MgZrWO6 (P42nm); DFT-r2SCAN; rms thermal displacement of Mg atoms parallel to c at 298 K: 0.066 Å; root-mean-square displacement of magnesium perpendicular to the c axis at 298 K: 0.080 Å; rms thermal displacement of Zr atoms parallel to c at 298 K: 0.066 Å; root-mean-square displacement of zirconium perpendicular to the c axis at 298 K: 0.090 Å; rms thermal displacement of W atoms parallel to c at 298 K: 0.057 Å; root-mean-square displacement of tungsten perpendicular to the c axis at 298 K: 0.070 Å
Cu6GeWS8 (P63mc); DFT-r2SCAN; position of the strongest Raman peak: 336 cm^-1; area percentage of the strongest Raman peak: 43; scattering efficiency of the strongest Raman line: 7100 ×10⁻⁹ per cm per sr; summed Raman efficiency ΣS_i (all peaks): 17000 ×10⁻⁹ per cm per sr; isotropic average of the electronic dielectric tensor: 7.17
CdGaAsS (R3m); DFT-r2SCAN; rms thermal displacement of Cd atoms parallel to c at 298 K: 0.111 Å; root-mean-square displacement of cadmium perpendicular to the c axis at 298 K: 0.127 Å; rms thermal displacement of Ga atoms parallel to c at 298 K: 0.100 Å; root-mean-square displacement of gallium perpendicular to the c axis at 298 K: 0.098 Å; rms thermal displacement of As atoms parallel to c at 298 K: 0.096 Å; root-mean-square displacement of arsenic perpendicular to the c axis at 298 K: 0.091 Å
Mg6CrN5 (P6_3/mcm, No. 193); DFT-r2SCAN (remark: has imaginary modes; without LO-TO splitting); maximum zone-center phonon frequency (no LO-TO splitting): 886 cm^-1
Ba2Zr6BCl17 (I4/m); r2SCAN+rVV10; rms thermal displacement of Ba atoms parallel to c at 298 K: 0.127 Å; root-mean-square displacement of barium perpendicular to the c axis at 298 K: 0.163 Å; rms thermal displacement of Zr atoms parallel to c at 298 K: 0.090 Å; root-mean-square displacement of zirconium perpendicular to the c axis at 298 K: 0.098 Å; rms thermal displacement of B atoms parallel to c at 298 K: 0.085 Å; root-mean-square displacement of boron perpendicular to the c axis at 298 K: 0.096 Å
LiNbO3-type MgSnO3; DFT-r2SCAN (remark: signs depend on the cell's orientation); r13 Pockels coefficient: -2.32 pm/V; r22 Pockels coefficient: -0.53 pm/V; r33 Pockels coefficient: -0.13 pm/V; r51 Pockels coefficient: 0.01 pm/V
GaGeAsSe (P3m1, No. 156); r2SCAN+rVV10 and r2SCAN; frequency of the strongest IR mode: 211 cm^-1; maximum IR mode intensity: 295 km/mol; total infrared intensity: 423 km/mol; highest polar LO phonon frequency: 318 cm^-1
Ti5B6 (Cmmm, No. 65); DFT-r2SCAN; vibrational free energy at 50 K: 86 meV/atom; vibrational free energy at 100 K: 85 meV/atom; vibrational free energy at 200 K: 82 meV/atom; vibrational free energy at 298 K: 72 meV/atom; vibrational free energy at 600 K: 11 meV/atom; vibrational free energy at 1000 K: -124 meV/atom